According to HSE06, orthorhombic MgHgF4 (Cmc21) has a theoretical energy band gap of 3.91 eV.